Simulation summary

Formula, Case, Method, Remark, Work function Φ of the uncoated substrate [eV]
(111) face of bare iridium, "ordered monolayer of the phosphonic acid C6H7O3P (R-PO(OH)2 → RPO3* + H2, R = phenyl), coverage 5.24 molecules nm⁻², 2 per surface cell", rev-vdW-DF2, not checked against measurements, 5.78